r2SCAN+rVV10 run on unsupported 8-cation-layer (001) slab cleaved from ferroelectric o-Hf₀.₅Zr₀.₅O₂ (Pca21), bulk polarization along c, layer-by-layer Hf/Zr ordering, no adsorbates, face labels follow the as-cut polarization (remark: this method missed its lab check; the film left that phase as it relaxed, and what it became depends on the search) finished: percent change in the distance between cation planes 7 and 8 with respect to the bulk (counting from the positively polarized surface) = 4.9 %